GeC7 in P-43m, cubic, neutral Ge-on-C antisite (next to 3 C and 1 Ge), 64-atom cell, Ge-rich growth conditions by r²SCAN -> E_form 5.2 eV